First-principles data

reaction 5 Zn(C2H5)2(g) + MoF5(g) → Mo(s) + 5 Zn(C2H5)F(g) + 5 C2H4(g) + 5/2 H2(g) by RPBE//rev-vdW-DF2 (remark: this method missed its lab check, putting depositions too far uphill) → electronic reaction energy 2.25 eV, reaction free energy with each gas at 1 bar (200 °C) -2.57 eV, reaction free energy with each gas at 1 bar (300 °C) -3.42 eV, reaction free energy with each gas at 1 bar (400 °C) -4.27 eV